compound & symmetry & case & theory & remark & solute–vacancy binding energy (positive = attractive) [eV] \\
\hline
NbSi2 & P6222 & Au migration by the vacancy mechanism, on Si's site, paired with a vacancy of Si & PBEsol on r2SCAN geometries & not checked against measurements & 0.17 \\
rhodium aluminide & Pm$\bar{3}$m & vacancy-mediated vanadium diffusion, substituting for Al, as a complex with a vacant Al site & PBEsol on r2SCAN geometries & not checked against measurements & 0.07 \\
TaC & Fm-3m & Hf migration by the vacancy mechanism, on Ta's site, paired with a vacancy of Ta & RPBE on r2SCAN geometries & not checked against measurements & -0.03 \\
zirconium disilicide & Cmcm & vacancy-mediated W diffusion, substitutional on the Zr site, bound to V_Zr, lattice parameters c < a < b & r2SCAN & not checked against measurements & 0.45 \\
RuAl & Pm-3m & K migration by the vacancy mechanism, on Al's site, paired with a vacancy of Al & r2SCAN & not checked against measurements; a structure wasn't relaxed in its final electronic state; the vacancy wasn't relaxed in its final electronic state; in the lowest pair an atom of Ru has filled the Al vacancy and left its own site empty & 1.73 \\
Ru$_{2}$Al$_{3}$ & I4/mmm & vacancy-mediated Ag diffusion, substituting for Al, as a complex with a vacant Al site & PBEsol on r2SCAN geometries & not checked against measurements & 0.17 \\
V2N & P-31m & Ga migration by the vacancy mechanism, on V's site, paired with a vacancy of V & PBEsol on r2SCAN geometries & not checked against measurements & 0.38 \\
Ta2AlC & P63/mmc & Mn migration by the vacancy mechanism, on Al's site, paired with a vacancy of Al & RPBE on r2SCAN geometries & not checked against measurements & -0.10 \\
nickel monoaluminide & Pm$\bar{3}$m & vacancy-mediated Bi diffusion, substituting for Al, as a complex with a vacant Al site & r2SCAN & not checked against measurements; in the lowest pair an atom of Ni has filled the Al vacancy and left its own site empty & 1.00 \\
NbN & P-6m2 & Ti migration by the vacancy mechanism, on Nb's site, paired with a vacancy of Nb & optB86b-vdW on r2SCAN geometries & not checked against measurements & 0.12 \\
trinickel silicide & Pm$\bar{3}$m & vacancy-mediated In diffusion, In substituting for Ni together with an Ni vacancy as the initial state, whose lowest-energy solute-vacancy complex places In on an Si site & RPBE on r2SCAN geometries & not checked against measurements; the host rearranges differently round the pair and the lone vacancy & 0.56 \\
dititanium nitride & P4$_{2}$/mnm & vacancy-mediated Pd diffusion, substituting for Ti, as a complex with a vacant Ti site & optB86b-vdW on r2SCAN geometries & not checked against measurements & 0.53 \\
OsAl & Pm$\bar{3}$m & vacancy-mediated vanadium diffusion, V substituting for Os together with an Os vacancy as the initial state, whose lowest-energy solute-vacancy complex places V on an Al site & optB86b-vdW on r2SCAN geometries & not checked against measurements; the host rearranges differently round the pair and the lone vacancy & 0.61 \\
niobium subnitride & P$\bar{3}$1m & vacancy-mediated Ca diffusion, substituting for Nb, as a complex with a vacant Nb site & RPBE on r2SCAN geometries & not checked against measurements & 0.33 \\
zirconium boride & P6/mmm & vacancy-mediated vanadium diffusion, substituting for Zr, as a complex with a vacant Zr site & r2SCAN & not checked against measurements; may not be converged with the cell's size & 0.31 \\
titanium monocarbide & Fm$\bar{3}$m & vacancy-mediated Cd diffusion, substituting for C, as a complex with a vacant C site & r2SCAN & not checked against measurements & 0.13 \\